Simulation summary

GaN, Va_Ga–Al_Ga, charge 0, spin 3/2, about Cs symmetry, nucleus: Ga with 4 N at 1.91 to 1.96 Å, 3.83 Å from the atom with the most spin, mean of 2 alike / DD-PBE0 on HSE06 geometries (remark: the sign means little, as η is near 1) / ⁶⁹Ga quadrupolar coupling constant CQ: 8.03 MHz